Crystal, Symmetry, Theory, Result
Sc6Rh5Al, Immm, r²SCAN, average atomic basin volume of scandium from Bader analysis 10.4 Å3; average atomic basin volume of rhodium from Bader analysis 24.3 Å3; average atomic basin volume of aluminum from Bader analysis 19.9 Å3
rhombohedral Fe3Cr2P6TeO24, "R3, No. 146", r²SCAN+U, average atomic basin volume of iron from Bader analysis 8.3 Å3; average atomic basin volume of chromium from Bader analysis 8.7 Å3; average atomic basin volume of phosphorus from Bader analysis 2.8 Å3; average atomic basin volume of tellurium from Bader analysis 14.6 Å3; average atomic basin volume of oxygen from Bader analysis 14.5 Å3
monoclinic La2Au, "C2/m, No. 12", r²SCAN, average atomic basin volume of lanthanum from Bader analysis 29.7 Å3; average atomic basin volume of gold from Bader analysis 32.3 Å3
cubic Ba6CeO8, "Fm-3m, No. 225", r²SCAN, average atomic basin volume of barium from Bader analysis 25.9 Å3; average atomic basin volume of cerium from Bader analysis 15.9 Å3; average atomic basin volume of oxygen from Bader analysis 18.2 Å3
NaTlIn2I4, P2/m, r²SCAN+rVV10, average atomic basin volume of sodium from Bader analysis 10.9 Å3; average atomic basin volume of thallium from Bader analysis 32.5 Å3; average atomic basin volume of indium from Bader analysis 32.4 Å3; average atomic basin volume of iodine from Bader analysis 51.8 Å3
FrGaCr2O8, P-3, r²SCAN+U, average atomic basin volume of francium from Bader analysis 38.7 Å3; average atomic basin volume of gallium from Bader analysis 6.8 Å3; average atomic basin volume of chromium from Bader analysis 7.3 Å3; average atomic basin volume of oxygen from Bader analysis 16.6 Å3
rhombohedral K2PbCr2O8, "R-3m, No. 166", r²SCAN, average atomic basin volume of potassium from Bader analysis 18.0 Å3; average atomic basin volume of lead from Bader analysis 20.8 Å3; average atomic basin volume of chromium from Bader analysis 7.0 Å3; average atomic basin volume of oxygen from Bader analysis 15.6 Å3
tetragonal TaCrRh6, "P4/mmm, No. 123", r²SCAN, average atomic basin volume of tantalum from Bader analysis 11.9 Å3; average atomic basin volume of chromium from Bader analysis 9.8 Å3; average atomic basin volume of rhodium from Bader analysis 15.1 Å3
ScIr2Zn, P4/mmm, r²SCAN, average atomic basin volume of scandium from Bader analysis 9.0 Å3; average atomic basin volume of iridium from Bader analysis 19.8 Å3; average atomic basin volume of zinc from Bader analysis 11.2 Å3
orthorhombic AgZn3, "Pmmn, No. 59", r²SCAN, average atomic basin volume of silver from Bader analysis 17.8 Å3; average atomic basin volume of zinc from Bader analysis 13.8 Å3
cubic KHgF3, "Pm-3m, No. 221", r²SCAN, average atomic basin volume of potassium from Bader analysis 22.9 Å3; average atomic basin volume of mercury from Bader analysis 17.5 Å3; average atomic basin volume of fluorine from Bader analysis 17.2 Å3
Na4Al3Ge3O12I, P-43n, r²SCAN, average atomic basin volume of sodium from Bader analysis 9.5 Å3; average atomic basin volume of aluminum from Bader analysis 3.6 Å3; average atomic basin volume of germanium from Bader analysis 8.0 Å3; average atomic basin volume of oxygen from Bader analysis 20.0 Å3; average atomic basin volume of iodine from Bader analysis 69.2 Å3
trigonal Sr3Ta2MoO9, "P-3m1, No. 164", r²SCAN+U, average atomic basin volume of strontium from Bader analysis 16.6 Å3; average atomic basin volume of tantalum from Bader analysis 9.2 Å3; average atomic basin volume of molybdenum from Bader analysis 11.6 Å3; average atomic basin volume of oxygen from Bader analysis 13.2 Å3
tetragonal CaHfIr2Al, "I-4m2, No. 119", r²SCAN, average atomic basin volume of calcium from Bader analysis 13.7 Å3; average atomic basin volume of hafnium from Bader analysis 14.5 Å3; average atomic basin volume of iridium from Bader analysis 32.0 Å3; average atomic basin volume of aluminum from Bader analysis 7.7 Å3
triclinic TbCoSn2, "P-1, No. 2", r²SCAN, average atomic basin volume of terbium from Bader analysis 18.8 Å3; average atomic basin volume of cobalt from Bader analysis 16.8 Å3; average atomic basin volume of tin from Bader analysis 26.4 Å3
monoclinic MgAu8Zn2, "C2/m, No. 12", r²SCAN, average atomic basin volume of magnesium from Bader analysis 5.6 Å3; average atomic basin volume of gold from Bader analysis 19.6 Å3; average atomic basin volume of zinc from Bader analysis 11.2 Å3
cubic ordered Ba0.5Sr0.5Ag, "Fm-3m, No. 225", r²SCAN, average atomic basin volume of barium from Bader analysis 29.3 Å3; average atomic basin volume of strontium from Bader analysis 22.6 Å3; average atomic basin volume of silver from Bader analysis 37.9 Å3
C15H12S8, P21/c, r²SCAN+rVV10, average atomic basin volume of carbon from Bader analysis 10.3 Å3; average atomic basin volume of hydrogen from Bader analysis 6.7 Å3; average atomic basin volume of sulfur from Bader analysis 26.1 Å3
hexagonal Zr6RuSe2, "P-62m, No. 189", r²SCAN, average atomic basin volume of zirconium from Bader analysis 17.5 Å3; average atomic basin volume of ruthenium from Bader analysis 25.2 Å3; average atomic basin volume of selenium from Bader analysis 24.4 Å3
La3RhSi3, C2/m, r²SCAN, average atomic basin volume of lanthanum from Bader analysis 24.6 Å3; average atomic basin volume of rhodium from Bader analysis 21.6 Å3; average atomic basin volume of silicon from Bader analysis 23.6 Å3
trigonal ordered Mg0.5Zn0.5WN2, "P-3m1, No. 164", r²SCAN, average atomic basin volume of magnesium from Bader analysis 4.5 Å3; average atomic basin volume of zinc from Bader analysis 8.6 Å3; average atomic basin volume of tungsten from Bader analysis 10.8 Å3; average atomic basin volume of nitrogen from Bader analysis 11.2 Å3
trigonal Zr3Cu4Zn2, "P-3m1, No. 164", r²SCAN, average atomic basin volume of zirconium from Bader analysis 14.9 Å3; average atomic basin volume of copper from Bader analysis 16.3 Å3; average atomic basin volume of zinc from Bader analysis 15.8 Å3
tetragonal CaMg4Ag2, "P42/mnm, No. 136", r²SCAN, average atomic basin volume of calcium from Bader analysis 16.6 Å3; average atomic basin volume of magnesium from Bader analysis 10.5 Å3; average atomic basin volume of silver from Bader analysis 50.3 Å3
DyZnIn, P63/mmc, r²SCAN, average atomic basin volume of dysprosium from Bader analysis 18.7 Å3; average atomic basin volume of zinc from Bader analysis 20.4 Å3; average atomic basin volume of indium from Bader analysis 28.0 Å3